AlNiRuMg(110) surface (space group No. 216) (t_film = 16.8 Å) was studied in optB86b-vdW, where its work function equals 4.53 eV.

Within r2SCAN+rVV10, Rb₂TeBr₄I₂(101) surface (space group No. 87) (t_film = 6.4 Å) is found to have a specific surface energy of 0.13 J/m^2.

Ti3TaGa2N2 (space group P3m1) was studied in r2SCAN meta-GGA, where its a-axis lattice constant equals 3.000 Å and its unit-cell edge length c equals 13.44 Å.

Co₂RhIrZr₄ (space group No. 38) was studied in MACE-MPA-0 (machine-learned potential), where its transverse acoustic velocity v_T in polycrystalline form equals 2.130 km s⁻¹ and its Debye temperature derived from elastic moduli equals 274.5 K.

Within MS1, the Au_Ge defect in niobium digermanide (space group No. 153) (substituted fraction x = 1/18) is found to have a mean density of states in a window of roughly ±0.4 eV centred on E_F of 0.336 states/eV per atom.

ordered Mg₀.₂₅Cd₀.₇₅Te (space group No. 121) was studied in PBE0, where its computed largest eigenvalue gap in the neighborhood of the Fermi level equals 2.507 eV and its computed occupied-unoccupied gap equals 2.507 eV.

Cl substituting for S (site 7 of 9) in Hf3Zr2S9Se (space group P3m1) (1 in 27) was studied in DFT (PBEsol) (remark: doubtful), where its total spin moment m_s of the cell equals 0.000 μ_B and its largest single-site spin moment (m_max) equals 0.000 μ_B.

Within r2SCAN+rVV10, AuNi₄La₂Sb₃ (space group No. 115) is found to have a mean density of states in a window of roughly ±0.4 eV centred on E_F of 0.564 states/eV per atom.

Within r2SCAN+D3(BJ), the neutral Ta_Nb defect (site 3 of 3) in Nb₅Ta₈ (space group No. 2) (in the tantalum-rich limit, using a cell of 26 atoms) (remark: doubtful: it includes the strain energy of another functional's geometry) is found to have an energy of formation of 0.03 eV.

RbLiTeCl6 (space group P312) was studied in DFT (PBEsol), where its elastic constant C33 equals 15.29 GPa, its elastic constant C44 equals 6.31 GPa, its Poisson's ratio (Voigt–Reuss–Hill average) equals 0.312, its longitudinal wave velocity of the polycrystalline aggregate equals 2.816 km s⁻¹, its transverse acoustic velocity v_T in polycrystalline form equals 1.471 km s⁻¹ and its Debye temperature derived from elastic moduli equals 156.7 K.

A (010) thin film of Mg₂BN₂Br (around 10 angstroms thick, outermost boron swapped out for phosphorus) was studied in HISS, where its ionization energy equals 5.79 eV.

Au₄Pd₂Ba(101) surface (space group No. 139) (t_film = 12.9 Å) was studied in BEEF-vdW (remark: doubtful: it includes the strain energy of another functional's geometry), where its specific surface energy equals 0.88 J/m^2.

Y₃ScGeBiTe₂ (space group No. 6) was studied in DFT (PBEsol), where its mean density of states in a window of roughly ±0.4 eV centred on E_F equals 0.317 states/eV per atom, its arithmetic mean of the Voigt and Reuss shear moduli equals 38.68 GPa, its Hill-averaged Young's modulus equals 96.89 GPa, its highest phonon frequency at q = 0 for the cell used in the calculation equals 219.4 1/cm, its mixing enthalpy with respect to P2/m Sc₄GeBiTe₂ and P2/m Y₄GeBiTe₂ equals 15.78 meV per atom and its Poisson's ratio (Voigt–Reuss–Hill average) equals 0.252.

cadmium oxide(111) surface (space group No. 223) (t_film = 5.4 Å) was studied in r2SCAN+rVV10 (remark: doubtful: it includes the strain energy of another functional's geometry), where its specific surface energy equals 0.77 J/m^2. Experiment gives CdO (Fm-3m) a mean surface energy of 0.5 J/m² (rough surface enthalpy from heat of dissolution of powder, heat of solution calorimetry).

Ga₃RhCa₃Ge₂(101̄0) surface (space group No. 189) (t_film = 17.8 Å) was studied in HSE06 hybrid DFT, where its computed VBM–CBM gap equals 0.00 eV.

AlIn₅As₆ (space group No. 5) was studied in DD-r2SCANH, where its computed largest eigenvalue gap in the neighborhood of the Fermi level equals 0.831 eV and its computed occupied-unoccupied gap equals 0.831 eV.

The Au_Hg defect in HgLiCsTe₂ (space group No. 119) (substituted fraction x = 1/5) was studied in r2SCAN+D3(BJ), where its computed largest eigenvalue gap in the neighborhood of the Fermi level equals 1.089 eV and its computed occupied-unoccupied gap equals 0.000 eV.

SnPt₄(001) surface (space group No. 74) (t_film = 14.7 Å) was studied in HSE06 hybrid DFT (remark: doubtful: it includes the strain energy of another functional's geometry), where its specific surface energy equals 1.69 J/m^2.

Within PBEsol+DMFT, CoLaC₂ (space group No. 38) is found to have a max. long-lived d moment (PM state) of 0.160 μ_B and a highest instantaneous on-site magnetic moment of the d electrons of 1.448 μ_B.

Pt₂Fe(001) surface (space group No. 139) (t_film = 11.3 Å) was studied in EAM (force field), where its specific surface energy equals 2.61 J/m^2.

The neutral Mo_Cu defect (next to 4 Cu, 4 Mo and 4 Pt) in Cu₃Pt₂Mo₃ (space group No. 115) (32-site supercell, all Δμ = 0 relative to the elemental phases) was studied in DFT (PBEsol), where its energy of formation equals -0.30 eV.

Within r2SCAN+SOC, the Mg_Zn defect in ZnPdLa₂ (space group No. 11) (substituted fraction x = 1/8) is found to have a mean density of states in a window of roughly ±0.4 eV centred on E_F of 0.907 states/eV per atom.

Within r2SCAN meta-GGA, Al₅Ni₂Co₂Ru(010) surface (space group No. 38) (t_film = 8.0 Å) is found to have a mean density of states in a window of roughly ±0.2 eV centred on E_F of 0.518 states/eV per atom, a spin polarisation in the vicinity of the Fermi level of -5.02 % and a largest single-site spin moment (m_max) of 1.115 μ_B.

The neutral V_Ir defect in AlCoIrMn (space group No. 216) (32-site supercell, all Δμ = 0 relative to the elemental phases) was studied in DFT-LDA (remark: doubtful: it includes the strain energy of another functional's geometry), where its energy of formation equals 2.15 eV.